r²SCAN0 gives Bi2Si3O9 (P63/m) a calculated minimum direct band gap of 6.42 eV, a ρ_calc of 5.64 g cm⁻³ and an energy relative to the most stable decomposition products of 0 meV/atom.
r²SCAN+rVV10 predicts that Na6ScTa3Si6O24 (P1, no. 1) has a compression modulus of 105 GPa.